{"formula": "rhombohedral Sb2Se2Te", "sg": "R-3m", "case": "[11-20] axis strained uniaxially by -1%", "xc": "r2SCAN+D3(BJ)", "minimum optical phonon frequency ω_min at the Γ point (imaginary modes negative) [cm-1]": 45.95}
{"formula": "rhombohedral GaSb3STe5", "sg": "R3m", "case": "P = 2 GPa", "xc": "LDA", "D(E) averaged from about 0.2 eV below to about 0.2 eV above EF [states/eV per atom]": 0.160}
{"formula": "Cs2ZnO2", "sg": "Ibam", "xc": "DD-RSH-CAM", "calculated direct gap Eg,dir [eV]": 5.058}
{"formula": "hexagonal MoN2", "sg": "P-6m2", "case": "biaxial ε∥ = -1%, (0001) plane", "xc": "OFR2", "volume per atom [A^3/atom]": 9.3}
{"formula": "Ni2GeSb", "sg": "P-6m2", "xc": "r²SCAN", "Fermi-surface average of vF [10⁵ m/s]": 6.521, "directionally averaged bare plasma frequency [eV]": 6.489, "free-carrier plasma energy in the ab plane [eV]": 6.797, "Drude ħω_p (c-axis component) [eV]": 5.823, "orientation-averaged ρλ product [10⁻¹⁶ Ω m²]": 8.783, "in-plane ρλ product [10⁻¹⁶ Ω m²]": 7.984}
{"formula": "RuPt2Zn", "sg": "I-4m2", "xc": "PET-OMat-S (machine-learned potential)", "volume per atom [A^3/atom]": 14.7}
{"formula": "orthorhombic LuGeBi", "sg": "Cmcm", "xc": "HSEsol", "volume per atom [A^3/atom]": 23.8}
{"formula": "tetragonal CaScSe2", "sg": "P4/mmm", "xc": "LDA", "bulk modulus [GPa]": 75}